r²SCAN+D3(BJ) predicts that Al2In4P5As (No. 156) has a calculated minimum direct band gap of 1.224 eV.
revM06 gives C14H12F4I2N2 (No. 14) a calculated minimum direct band gap of 6.186 eV.
HSE06 hybrid DFT predicts that Mg2Pb3S5 (No. 139) (on the lattice of Pb3Cd2S5) has a calculated minimum direct band gap of 1.294 eV.
DD-PBE0 predicts that YbRbBr3 (No. 221) (remark: 4f levels left out) has a calculated minimum direct band gap of 6.872 eV.
r²SCANh predicts that SrCu3InS4 (Ama2) has a calculated minimum direct band gap of 1.919 eV and a median optical transition energy of 6.082 eV.
revPBE0 predicts that alpha-P3N5 (C2/c) has a calculated minimum direct band gap of 6.183 eV.
HSE06 hybrid DFT predicts that rutile hafnium(IV) oxide has a calculated minimum direct band gap of 5.632 eV. Experiment gives HfO2 (phase not stated) a smallest direct gap of 5.9 eV.
M06-SX predicts that Mg3Cd2HgTe6 (Cm) (-1.5% uniaxial strain along [100]) has a calculated minimum direct band gap of 1.947 eV.
rVV10 predicts that Ca2NCl (R-3m) (+4.5% shear strain between [1-100] and [11-20]) has a calculated minimum direct band gap of 2.161 eV.
HSE06 hybrid DFT predicts that SnZnSSe (No. 186) has a calculated minimum direct band gap of 1.438 eV and a median optical transition energy of 4.846 eV.
GW (G0W0 from r²SCAN) gives V2Ag3LiK2O8 (No. 81) (-1% biaxial strain in the (001) plane) a calculated minimum direct band gap of 3.428 eV.
HSE06 hybrid DFT predicts that CdLi2SiTe4 (No. 121) has a calculated minimum direct band gap of 2.117 eV.
LDA (VWN) gives TlSe-type thallium indium telluride (-2% biaxial strain in the (100) plane) a calculated minimum direct band gap of 0.545 eV.
TPSSh predicts that C6H7BrO3 (No. 1) has a calculated minimum direct band gap of 5.847 eV.
DD-PBE0 predicts that ordered Ga0.5Al0.5P0.5As0.5 (No. 156) has a calculated minimum direct band gap of 1.691 eV.
HSE06+D3(BJ) predicts that LaH2Br (R-3m) (on the lattice of LaH2I) has a calculated minimum direct band gap of 3.507 eV and a harmonic average of the effective mass of holes over crystal directions of 0.490 mₑ.